HSE06 + spin-orbit coupling gives electrons in the conduction band of Mg2SnF6 (P-31m) a Seebeck coefficient S at T = 900 K and doping concentration 1e+18 cm⁻³ of -730 uV/K, a Seebeck coefficient S at T = 900 K and doping concentration 1e+19 cm⁻³ of -532 uV/K, a Seebeck coefficient S at T = 900 K and doping concentration 1e+20 cm⁻³ of -337 uV/K and a Seebeck coefficient S at T = 900 K and doping concentration 1e+21 cm⁻³ of -158 uV/K.
HSE06 + spin-orbit coupling predicts that valence-band holes in CdGa4As4S (R3m) has a Seebeck coefficient S at T = 900 K and doping concentration 1e+18 cm⁻³ of 559 uV/K, a Seebeck coefficient S at T = 900 K and doping concentration 1e+19 cm⁻³ of 365 uV/K, a Seebeck coefficient S at T = 900 K and doping concentration 1e+20 cm⁻³ of 196 uV/K and a Seebeck coefficient S at T = 900 K and doping concentration 1e+21 cm⁻³ of 87 uV/K.
r2SCAN + spin-orbit coupling gives valence-band holes in Cu3AsO4 (I-42m) (remark: The undoped crystal's own electrons and holes change the coefficient by 10 μV/K or more up to 10²¹ per cm³ at 300 K, up to 10²¹ at 600 K and up to 10²¹ at 900 K, and the second set's often at heavier doping and lower temperature too. Those values, of which some even have their sign reversed, hang on the overlap, and on giving electrons and holes the same relaxation time. r2SCAN can close a real gap. HSE06 gives these bands a gap of 0.39 eV) a Seebeck coefficient S at T = 900 K and doping concentration 1e+18 cm⁻³ of -66 uV/K, a Seebeck coefficient S at T = 900 K and doping concentration 1e+19 cm⁻³ of -66 uV/K, a Seebeck coefficient S at T = 900 K and doping concentration 1e+20 cm⁻³ of -65 uV/K and a Seebeck coefficient S at T = 900 K and doping concentration 1e+21 cm⁻³ of -60 uV/K.
HSE06 + spin-orbit coupling predicts that valence-band holes in CuBe2GaSe4 (I-42m) has a Seebeck coefficient S at T = 900 K and doping concentration 1e+18 cm⁻³ of 686 uV/K, a Seebeck coefficient S at T = 900 K and doping concentration 1e+19 cm⁻³ of 488 uV/K, a Seebeck coefficient S at T = 900 K and doping concentration 1e+20 cm⁻³ of 299 uV/K and a Seebeck coefficient S at T = 900 K and doping concentration 1e+21 cm⁻³ of 146 uV/K.
HSE06 + spin-orbit coupling predicts that holes in Na3POS3 (Cmc21) (remark: The holes are so heavy that they may hop rather than move in bands, which the calculation assumes) has a Seebeck coefficient S at T = 900 K and doping concentration 1e+18 cm⁻³ of 819 uV/K, a Seebeck coefficient S at T = 900 K and doping concentration 1e+19 cm⁻³ of 620 uV/K, a Seebeck coefficient S at T = 900 K and doping concentration 1e+20 cm⁻³ of 422 uV/K and a Seebeck coefficient S at T = 900 K and doping concentration 1e+21 cm⁻³ of 224 uV/K.
r2SCAN + spin-orbit coupling gives electrons in the conduction band of AuSiP (R3m) (remark: The undoped crystal's own electrons and holes change the coefficient by 10 μV/K or more up to 10¹⁸ per cm³ at 900 K, and the second set's often at heavier doping and lower temperature too. Those values hang on the gap, and on giving electrons and holes the same relaxation time. r2SCAN usually makes a gap too narrow. HSE06 gives these bands a gap of 1.34 eV) a Seebeck coefficient S at T = 900 K and doping concentration 1e+18 cm⁻³ of -492 uV/K, a Seebeck coefficient S at T = 900 K and doping concentration 1e+19 cm⁻³ of -362 uV/K and a Seebeck coefficient S at T = 900 K and doping concentration 1e+20 cm⁻³ of -184 uV/K.
r2SCAN + spin-orbit coupling gives holes in HfTiO4 (P21212) a Seebeck coefficient S at T = 900 K and doping concentration 1e+18 cm⁻³ of 872 uV/K, a Seebeck coefficient S at T = 900 K and doping concentration 1e+19 cm⁻³ of 674 uV/K, a Seebeck coefficient S at T = 900 K and doping concentration 1e+20 cm⁻³ of 476 uV/K and a Seebeck coefficient S at T = 900 K and doping concentration 1e+21 cm⁻³ of 282 uV/K.
HSE06 + spin-orbit coupling gives valence-band holes in NH4LiPO3F (lithium ammonium monofluorophosphate) (P2_1/c) (remark: The holes are so heavy that they may hop rather than move in bands, which the calculation assumes) a Seebeck coefficient S at T = 900 K and doping concentration 1e+18 cm⁻³ of 888 uV/K, a Seebeck coefficient S at T = 900 K and doping concentration 1e+19 cm⁻³ of 690 uV/K, a Seebeck coefficient S at T = 900 K and doping concentration 1e+20 cm⁻³ of 492 uV/K and a Seebeck coefficient S at T = 900 K and doping concentration 1e+21 cm⁻³ of 292 uV/K.
HSE06 + spin-orbit coupling gives holes in ZrGe2O6 (C2/c) a Seebeck coefficient S at T = 900 K and doping concentration 1e+18 cm⁻³ of 837 uV/K, a Seebeck coefficient S at T = 900 K and doping concentration 1e+19 cm⁻³ of 638 uV/K, a Seebeck coefficient S at T = 900 K and doping concentration 1e+20 cm⁻³ of 440 uV/K and a Seebeck coefficient S at T = 900 K and doping concentration 1e+21 cm⁻³ of 246 uV/K.
HSE06 + spin-orbit coupling gives electrons in the conduction band of CuSc5S8 (F-43m) a Seebeck coefficient S at T = 900 K and doping concentration 1e+18 cm⁻³ of -691 uV/K, a Seebeck coefficient S at T = 900 K and doping concentration 1e+19 cm⁻³ of -493 uV/K, a Seebeck coefficient S at T = 900 K and doping concentration 1e+20 cm⁻³ of -298 uV/K and a Seebeck coefficient S at T = 900 K and doping concentration 1e+21 cm⁻³ of -123 uV/K.
r2SCAN + spin-orbit coupling predicts that valence-band holes in LaYZr2O7 (Imma) has a Seebeck coefficient S at T = 900 K and doping concentration 1e+18 cm⁻³ of 820 uV/K, a Seebeck coefficient S at T = 900 K and doping concentration 1e+19 cm⁻³ of 621 uV/K, a Seebeck coefficient S at T = 900 K and doping concentration 1e+20 cm⁻³ of 423 uV/K and a Seebeck coefficient S at T = 900 K and doping concentration 1e+21 cm⁻³ of 224 uV/K.
HSE06 + spin-orbit coupling predicts that valence-band holes in SrSbF5 (Pbcm) has a Seebeck coefficient S at T = 900 K and doping concentration 1e+18 cm⁻³ of 785 uV/K, a Seebeck coefficient S at T = 900 K and doping concentration 1e+19 cm⁻³ of 586 uV/K, a Seebeck coefficient S at T = 900 K and doping concentration 1e+20 cm⁻³ of 389 uV/K and a Seebeck coefficient S at T = 900 K and doping concentration 1e+21 cm⁻³ of 201 uV/K.
HSE06 + spin-orbit coupling predicts that electrons in the conduction band of La2PtO4 (Cmce) has a Seebeck coefficient S at T = 900 K and doping concentration 1e+18 cm⁻³ of -662 uV/K, a Seebeck coefficient S at T = 900 K and doping concentration 1e+19 cm⁻³ of -463 uV/K, a Seebeck coefficient S at T = 900 K and doping concentration 1e+20 cm⁻³ of -265 uV/K and a Seebeck coefficient S at T = 900 K and doping concentration 1e+21 cm⁻³ of -79 uV/K.
HSE06 + spin-orbit coupling gives valence-band holes in AcOBr (actinium oxybromide) (P4/nmm) a Seebeck coefficient S at T = 900 K and doping concentration 1e+18 cm⁻³ of 740 uV/K, a Seebeck coefficient S at T = 900 K and doping concentration 1e+19 cm⁻³ of 543 uV/K, a Seebeck coefficient S at T = 900 K and doping concentration 1e+20 cm⁻³ of 350 uV/K and a Seebeck coefficient S at T = 900 K and doping concentration 1e+21 cm⁻³ of 181 uV/K.
r2SCAN + spin-orbit coupling predicts that electrons in the conduction band of Ba3Ti3O6(BO3)2 (P-62m) has a Seebeck coefficient S at T = 900 K and doping concentration 1e+18 cm⁻³ of -687 uV/K, a Seebeck coefficient S at T = 900 K and doping concentration 1e+19 cm⁻³ of -488 uV/K, a Seebeck coefficient S at T = 900 K and doping concentration 1e+20 cm⁻³ of -292 uV/K and a Seebeck coefficient S at T = 900 K and doping concentration 1e+21 cm⁻³ of -101 uV/K.
r2SCAN + spin-orbit coupling predicts that valence-band holes in CdZnS2 (Pna2_1) has a Seebeck coefficient S at T = 900 K and doping concentration 1e+18 cm⁻³ of 734 uV/K, a Seebeck coefficient S at T = 900 K and doping concentration 1e+19 cm⁻³ of 536 uV/K, a Seebeck coefficient S at T = 900 K and doping concentration 1e+20 cm⁻³ of 340 uV/K and a Seebeck coefficient S at T = 900 K and doping concentration 1e+21 cm⁻³ of 156 uV/K.
HSE06 + spin-orbit coupling gives valence-band holes in Ti2O(PO4)2 (P-1) (remark: The holes are so heavy that they may hop rather than move in bands, which the calculation assumes) a Seebeck coefficient S at T = 900 K and doping concentration 1e+18 cm⁻³ of 798 uV/K, a Seebeck coefficient S at T = 900 K and doping concentration 1e+19 cm⁻³ of 600 uV/K, a Seebeck coefficient S at T = 900 K and doping concentration 1e+20 cm⁻³ of 402 uV/K and a Seebeck coefficient S at T = 900 K and doping concentration 1e+21 cm⁻³ of 208 uV/K.
HSE06 + spin-orbit coupling predicts that electrons in InSiSe3 (P-31m) has a Seebeck coefficient S at T = 900 K and doping concentration 1e+18 cm⁻³ of -429 uV/K, a Seebeck coefficient S at T = 900 K and doping concentration 1e+19 cm⁻³ of -246 uV/K and a Seebeck coefficient S at T = 900 K and doping concentration 1e+20 cm⁻³ of -145 uV/K.
HSE06 + spin-orbit coupling predicts that electrons in the conduction band of Cu2CdGeTe2S2 (C2) has a Seebeck coefficient S at T = 900 K and doping concentration 1e+18 cm⁻³ of -462 uV/K, a Seebeck coefficient S at T = 900 K and doping concentration 1e+19 cm⁻³ of -283 uV/K and a Seebeck coefficient S at T = 900 K and doping concentration 1e+20 cm⁻³ of -156 uV/K.
HSE06 + spin-orbit coupling gives electrons in BaCuSF (P4/nmm) a Seebeck coefficient S at T = 900 K and doping concentration 1e+18 cm⁻³ of -569 uV/K, a Seebeck coefficient S at T = 900 K and doping concentration 1e+19 cm⁻³ of -372 uV/K, a Seebeck coefficient S at T = 900 K and doping concentration 1e+20 cm⁻³ of -184 uV/K and a Seebeck coefficient S at T = 900 K and doping concentration 1e+21 cm⁻³ of -74 uV/K.
r2SCAN + spin-orbit coupling predicts that holes in ZnMoTeO6 (P21212) has a Seebeck coefficient S at T = 900 K and doping concentration 1e+18 cm⁻³ of 845 uV/K, a Seebeck coefficient S at T = 900 K and doping concentration 1e+19 cm⁻³ of 646 uV/K, a Seebeck coefficient S at T = 900 K and doping concentration 1e+20 cm⁻³ of 448 uV/K and a Seebeck coefficient S at T = 900 K and doping concentration 1e+21 cm⁻³ of 247 uV/K.
r2SCAN + spin-orbit coupling gives valence-band holes in Sr3Ge2N2 (P2_1/m) (remark: The undoped crystal's own electrons and holes change the coefficient by 10 μV/K or more up to 10²¹ per cm³ at 300 K, up to 10²¹ at 600 K and up to 10²¹ at 900 K, and the second set's often at heavier doping and lower temperature too. Those values, of which some even have their sign reversed, hang on the overlap, and on giving electrons and holes the same relaxation time. r2SCAN can close a real gap. HSE06 gives these bands no gap) a Seebeck coefficient S at T = 900 K and doping concentration 1e+18 cm⁻³ of -11 uV/K, a Seebeck coefficient S at T = 900 K and doping concentration 1e+19 cm⁻³ of -11 uV/K, a Seebeck coefficient S at T = 900 K and doping concentration 1e+20 cm⁻³ of -12 uV/K and a Seebeck coefficient S at T = 900 K and doping concentration 1e+21 cm⁻³ of -20 uV/K.
r2SCAN + spin-orbit coupling gives electrons in the conduction band of HgP2 (P6_3/mmc) (remark: The undoped crystal's own electrons and holes change the coefficient by 10 μV/K or more up to 10¹⁹ per cm³ at 600 K and up to 10¹⁹ at 900 K, and the second set's often at heavier doping and lower temperature too. Those values hang on the gap, and on giving electrons and holes the same relaxation time. r2SCAN usually makes a gap too narrow. HSE06 gives these bands a gap of 0.27 eV) a Seebeck coefficient S at T = 900 K and doping concentration 1e+18 cm⁻³ of -102 uV/K, a Seebeck coefficient S at T = 900 K and doping concentration 1e+19 cm⁻³ of -227 uV/K, a Seebeck coefficient S at T = 900 K and doping concentration 1e+20 cm⁻³ of -272 uV/K and a Seebeck coefficient S at T = 900 K and doping concentration 1e+21 cm⁻³ of -112 uV/K.
r2SCAN + spin-orbit coupling predicts that valence-band holes in BiCuSe2 (Pnma) (remark: The undoped crystal's own electrons and holes change the coefficient by 10 μV/K or more up to 10¹⁹ per cm³ at 600 K and up to 10²⁰ at 900 K, and the second set's often at heavier doping and lower temperature too. Those values, of which some even have their sign reversed, hang on the gap, and on giving electrons and holes the same relaxation time. r2SCAN usually makes a gap too narrow. HSE06 gives these bands a gap of 0.75 eV) has a Seebeck coefficient S at T = 900 K and doping concentration 1e+18 cm⁻³ of -134 uV/K, a Seebeck coefficient S at T = 900 K and doping concentration 1e+19 cm⁻³ of -100 uV/K, a Seebeck coefficient S at T = 900 K and doping concentration 1e+20 cm⁻³ of 172 uV/K and a Seebeck coefficient S at T = 900 K and doping concentration 1e+21 cm⁻³ of 171 uV/K.
HSE06 + spin-orbit coupling predicts that valence-band holes in Sr8P5F (I-4) has a Seebeck coefficient S at T = 900 K and doping concentration 1e+18 cm⁻³ of 683 uV/K, a Seebeck coefficient S at T = 900 K and doping concentration 1e+19 cm⁻³ of 485 uV/K, a Seebeck coefficient S at T = 900 K and doping concentration 1e+20 cm⁻³ of 289 uV/K and a Seebeck coefficient S at T = 900 K and doping concentration 1e+21 cm⁻³ of 110 uV/K.
r2SCAN + spin-orbit coupling gives electrons in the conduction band of Bi2Ge3S6 (C2/m) (remark: The undoped crystal's own electrons and holes change the coefficient by 10 μV/K or more up to 10¹⁸ per cm³ at 300 K, up to 10¹⁹ at 600 K and up to 10²⁰ at 900 K, and the second set's often at heavier doping and lower temperature too. Those values hang on the gap, and on giving electrons and holes the same relaxation time. r2SCAN usually makes a gap too narrow. HSE06 gives these bands a gap of 0.38 eV) a Seebeck coefficient S at T = 900 K and doping concentration 1e+18 cm⁻³ of -60 uV/K, a Seebeck coefficient S at T = 900 K and doping concentration 1e+19 cm⁻³ of -90 uV/K, a Seebeck coefficient S at T = 900 K and doping concentration 1e+20 cm⁻³ of -153 uV/K and a Seebeck coefficient S at T = 900 K and doping concentration 1e+21 cm⁻³ of -91 uV/K.
r2SCAN + spin-orbit coupling gives electrons in the conduction band of LiBiF6 (lithium hexafluorobismuthate) (R-3) a Seebeck coefficient S at T = 900 K and doping concentration 1e+18 cm⁻³ of -677 uV/K, a Seebeck coefficient S at T = 900 K and doping concentration 1e+19 cm⁻³ of -479 uV/K, a Seebeck coefficient S at T = 900 K and doping concentration 1e+20 cm⁻³ of -284 uV/K and a Seebeck coefficient S at T = 900 K and doping concentration 1e+21 cm⁻³ of -114 uV/K.
HSE06 + spin-orbit coupling predicts that valence-band holes in BaMgO2 (P3_121) (remark: The holes are so heavy that they may hop rather than move in bands, which the calculation assumes) has a Seebeck coefficient S at T = 900 K and doping concentration 1e+18 cm⁻³ of 866 uV/K, a Seebeck coefficient S at T = 900 K and doping concentration 1e+19 cm⁻³ of 668 uV/K, a Seebeck coefficient S at T = 900 K and doping concentration 1e+20 cm⁻³ of 470 uV/K and a Seebeck coefficient S at T = 900 K and doping concentration 1e+21 cm⁻³ of 272 uV/K.
HSE06 + spin-orbit coupling predicts that electrons in the conduction band of Cu2Al2Te3Se (C2) has a Seebeck coefficient S at T = 900 K and doping concentration 1e+18 cm⁻³ of -511 uV/K, a Seebeck coefficient S at T = 900 K and doping concentration 1e+19 cm⁻³ of -325 uV/K, a Seebeck coefficient S at T = 900 K and doping concentration 1e+20 cm⁻³ of -199 uV/K and a Seebeck coefficient S at T = 900 K and doping concentration 1e+21 cm⁻³ of -110 uV/K.
r2SCAN + spin-orbit coupling predicts that valence-band holes in Sr8Cu3In4N5 (Immm) (remark: The undoped crystal's own electrons and holes change the coefficient by 10 μV/K or more up to 10²⁰ per cm³ at 300 K, up to 10²⁰ at 600 K and up to 10²¹ at 900 K, and the second set's often at heavier doping and lower temperature too. Those values, of which some even have their sign reversed, hang on the overlap, and on giving electrons and holes the same relaxation time. r2SCAN can close a real gap) has a Seebeck coefficient S at T = 900 K and doping concentration 1e+18 cm⁻³ of 9 uV/K, a Seebeck coefficient S at T = 900 K and doping concentration 1e+19 cm⁻³ of 9 uV/K, a Seebeck coefficient S at T = 900 K and doping concentration 1e+20 cm⁻³ of 11 uV/K and a Seebeck coefficient S at T = 900 K and doping concentration 1e+21 cm⁻³ of 26 uV/K.
HSE06 + spin-orbit coupling gives valence-band holes in Sr4SnO6 (R-3c) (remark: The holes are so heavy that they may hop rather than move in bands, which the calculation assumes) a Seebeck coefficient S at T = 900 K and doping concentration 1e+18 cm⁻³ of 896 uV/K, a Seebeck coefficient S at T = 900 K and doping concentration 1e+19 cm⁻³ of 698 uV/K, a Seebeck coefficient S at T = 900 K and doping concentration 1e+20 cm⁻³ of 500 uV/K and a Seebeck coefficient S at T = 900 K and doping concentration 1e+21 cm⁻³ of 301 uV/K.
HSE06 + spin-orbit coupling predicts that electrons in the conduction band of cryolite-type potassium hexafluoroyttrate (P2_1/c) has a Seebeck coefficient S at T = 900 K and doping concentration 1e+18 cm⁻³ of -566 uV/K, a Seebeck coefficient S at T = 900 K and doping concentration 1e+19 cm⁻³ of -369 uV/K and a Seebeck coefficient S at T = 900 K and doping concentration 1e+20 cm⁻³ of -182 uV/K.